{"compound": "Cu2MgCl4", "space_group": "Aem2", "system": "at 2 GPa", "method": "PBEsol", "longest distance from Mg to its first shell of neighbours [Å]": 2.349, "change in volume [%]": -7.122}
{"compound": "magnesium vanadium oxide MgV2O5", "space_group": "Cmcm", "system": "at a pressure of 6 GPa", "method": "r2SCAN", "longest distance from Mg to its first shell of neighbours [Å]": 2.211, "change in volume [%]": -4.828}
{"compound": "Mg3Zn3S5Se", "space_group": "P1", "system": "ε_[100] = -1.2%, uniaxial", "method": "HSE06", "longest distance from Mg to its first shell of neighbours [Å]": 2.549, "mean transverse strain [%]": 0.389}
{"compound": "Co6Mg3Al2Si", "space_group": "Immm", "system": "at 4.5 GPa", "method": "r2SCAN", "longest distance from Mg to its first shell of neighbours [Å]": 2.844, "change in volume [%]": -2.595}